clean Ru(0001), F atom (bonded to Ta; F-Ta 1.87 Å) of intact adsorbed TaF5, θ = 0.99 nm⁻²; r²SCAN ΔSCF on r²SCAN+rVV10 geometries (remark: not checked against measurements); ΔEB(F 1s) + Φ(adsorbate-free surface), relative to the average over 5 F bonded to Ta in gaseous TaF5 -3.72 eV; initial-state part of the F 1s shift (relative to F bonded to Ta in gaseous TaF5, a mean over 5 such atoms, after adding the adsorbate-free surface's work function) -1.00 eV; final-state (screening) part of the F 1s shift (relative to F bonded to Ta in gaseous TaF5, a mean over 5 such atoms, after adding the adsorbate-free surface's work function) -2.72 eV
monoclinic HfO2 (P21/c), C on O's site next to Sn on Hf's site, charge +1, spin 1/2, on the O site with 3 Hf at a mean 2.08 Å, about C1 symmetry, nucleus: Sn with 5 O at 2.06 to 2.19 Å and 1 C at 2.14 Å, part of the defect, 2.14 Å from the atom with the most spin; PBEsol on HSE06 geometries (remark: this charge is never the stable one; the isotropic part lacks core polarization); a_iso(¹¹⁹Sn) 705 MHz; axial component b of the tin-119 hyperfine tensor (A∥ = A_iso + 2b) 6.18 MHz
atomic H adsorbed on Al-terminated γ-TiAl(110) precovered with 19.0 Ti per nm², surface cell area 1.37 nm²; rev-vdW-DF2 (remark: the surface itself rearranges; the layer rearranges into a lower form than its reference); shortest adsorbate-to-substrate H–Ti bond distance 1.97 Å
F interstitial in amorphous In-Ga-Zn-O (In:Ga:Zn = 1:4:1), averaged over sites; HSE06 (relaxed in HSE06) (remark: a learned potential made the glass; not checked against measurements; a lower hop is often missed; one hop doesn't show how mobile it is); lowest single-hop migration barrier of F, charge -1 1.11 eV
clean 4H-SiC(11-20) surface, S atom (bonded to H and C, and to Si of the surface) of intact adsorbed EtSH, θ = 0.93 nm⁻²; HSE06 ΔSCF on r²SCAN+rVV10 geometries (remark: its lab check passed, but had no case like this; at best metastable, as a reacted form is lower); S 2p3/2 binding energy (referenced to the vacuum level of the adsorbate-free surface, calibrated to one measured line) 169.82 eV
gas-phase dissociative electron attachment e⁻ + SeH(hmds) → Se(hmds) + H⁻, hmds: bis(trimethylsilyl)amido; r²SCAN-D4//ωB97X-D3(BJ) (remark: not checked against measurements); thermochemical onset at 0 K 2.05 eV
amorphous In-Ga-O with In:Ga = 3:1, O atom (bonded to 4 In; 2.39 Å from the defect) at an O vacancy with one H 3.2 Å away (charge -1; as H on metal; the missing O was bonded to 4 In; the metals nearest to the vacant site are In at 1.8 Å, In at 1.8 Å, In at 2.4 Å, In at 3.8 Å and In at 3.8 Å); HSE06 on r²SCAN geometries (remark: such values missed their lab check; a learned potential made the glass; metals trap two of the electrons, and in HSE06 such forms are almost never as stable as charge +1); ¹⁷O NMR quadrupolar coupling parameter C_Q -2.79 MHz
amorphous In-Ga-Zn-O (In:Ga:Zn = 1:2:1), O atom (of a hydroxyl; neighbours In at 2.20 Å (which has 5 O), In at 2.20 Å (6 O), Ga at 2.29 Å (5 O); H at 0.994 Å; 0.99 Å from the defect) at interstitial H (charge -1; as a hydroxyl; nearest metals In at 2.6 Å, In at 2.6 Å, Ga at 2.7 Å, Ga at 2.8 Å and Ga at 3.0 Å); HSE06 on r²SCAN geometries (remark: such values missed their lab check; a learned potential made the glass; metals trap two of the electrons, and in HSE06 such forms are almost never as stable as charge +1; includes a lasting rearrangement of the glass; the sign means little, as η is near 1); ¹⁷O NMR quadrupolar coupling parameter C_Q -4.34 MHz; ηQ 0.95